Simulation summary

compound  system  functional  remark  length of the longest I-Si bond within the adsorbed species [Å]  Si-H bond length of the adsorbed species [Å]
SiH2I2 adsorbed on Si-terminated NiSi2(111) precovered with 7.8 CO per nm²  1.15 nm² cell  rev-vdW-DF2  the surface itself rearranges; the layer rearranges into a lower form than its reference; the layer has a lower arrangement that the search missed; the layer is metastable  2.46  1.49